First-principles data

formula	symmetry	method	permittivity at 633 nm (ε1)	permittivity at 633 nm (ε2)
Hf1 Rh5 Sc2 Si2	#127	DFT (r2SCAN)	4.7	13
Mn2 Nb1 O8 Zr1	#65	r2SCAN+U	7.3	0.56
Cu1 Ga6 Ru5	#71	DFT (r2SCAN)	2.2	18
Ca4 Mg1 Pd5	#123	DFT (r2SCAN)	-11	7.9